## GaAs in F-43m, glide on (111) with slip vector 1/6[11-2], glide-set plane, n-type with a carrier density of 2×10²⁰ cm^-3
LDA on r2SCAN geometries results
remark: not checked against measurements
γus (normal relaxation only): 1364 mJ/m²
generalized stacking fault energy (GSFE) at the end of the slip path, relaxed only normal to the fault plane: 51.1 mJ/m²